Q: What does transition-state theory on RPBE//r2SCAN+rVV10 give for the ligand transfer F* + B(CH3)3 → CH3* + BF(CH3)2, which hands CH3 to a top Al atom (originally bonded to 2 O and 2 F) on a-Al<sub>2</sub>O<sub>3</sub> with 7.2 F/nm² (1.11 nm² cell) (remark: r2SCAN+rVV10 missed its lab check on barriers; one patch of a glass that a learned potential made; the surface is metastable, as it has a lower form)?
A: The log10 of the rate per empty site in s⁻¹ for gas-phase reactant at 1 Torr crossing the barrier at 150 °C is -12.1, the log10 of the rate per empty site in s⁻¹ for gas-phase reactant at 1 Torr crossing the barrier at 250 °C is -9.9 and the log10 of the rate per empty site in s⁻¹ for gas-phase reactant at 1 Torr crossing the barrier at 350 °C is -8.3.

Q: What does transition-state theory on r2SCAN+rVV10 give for the reaction AsH3(g) + Cl* → AsH2* + HCl(g) (exchange with a surface group; the molecule's H atom bonds to the surface group's Cl atom, and the rest of the molecule stays on the surface) at a surface In atom on otherwise clean InP(111)A-2x2 (a neighbouring P bears H, 1.80 nm² cell) (remark: not checked against measurements; the barrier may be largely the molecule's release from another site; the products lie above the transition state; the saddle may be that of another motion)?
A: The base-10 logarithm of the per-site rate (s⁻¹, per free site) of barrier crossing from the gas at 1 Torr and 400 °C is -1.5, the base-10 logarithm of the per-site rate (s⁻¹, per free site) of barrier crossing from the gas at 1 Torr and 550 °C is -0.6, the base-10 logarithm of the per-site rate (s⁻¹, per free site) of barrier crossing from the gas at 1 Torr and 700 °C is 0.1, the log10 of the rate constant in s⁻¹ from the adsorbed state at 400 °C is 4.7, the log10 of the rate constant in s⁻¹ from the adsorbed state at 550 °C is 6.2 and the log10 of the rate constant in s⁻¹ from the adsorbed state at 700 °C is 7.3.

Q: What does transition-state theory on HSE06-D3(BJ)//r2SCAN+rVV10 with a ωB97M-V cluster correction give for the reaction O-H* + ZrBr4 → O-ZrBr3* + HBr (first ligand exchange) on hydroxylated α-cristobalite SiO<sub>2</sub>(101) (single silanols, 4.9 OH/nm²) (1.63 nm² cell) (remark: r2SCAN+rVV10 missed its lab check on barriers)?
A: The log10 reaction rate (s⁻¹ per free site, from the gas, 1 Torr, 300 °C) is 3.8, the log10 reaction rate (s⁻¹ per free site, from the gas, 1 Torr, 400 °C) is 3.2, the log10 of the rate constant (s⁻¹) for reaction from the adsorbed state at 100 °C is 2.4, the log10 of the rate constant (s⁻¹) for reaction from the adsorbed state at 200 °C is 4.6, the log10 of the rate constant (s⁻¹) for reaction from the adsorbed state at 300 °C is 6.0 and the log10 of the rate constant (s⁻¹) for reaction from the adsorbed state at 400 °C is 7.0.

Task: estimate the transition-state theory on RPBE//r2SCAN+rVV10 result for the etch step (*Ge)2(*SiH)Ge• + CHF3(g) → (*Ge)2(*SiH)GeF + CHF2(g) (the dangling bond taking F from CHF3) on Si0.5Ge0.5(100)-(2×1), with one H on each dimer atom (1.22 nm² cell) (remark: r2SCAN+rVV10 missed its lab check on barriers; one random arrangement of the alloy; semilocal DFT tends to lower or remove radicals' barriers).
Answer: log10 reaction rate (s⁻¹ per free site, from gas, 1 Torr, 25 °C) -19.9, log10 reaction rate (s⁻¹ per free site, from gas, 1 Torr, 250 °C) -10.0 and log10 reaction rate (s⁻¹ per free site, from gas, 1 Torr, 600 °C) -4.4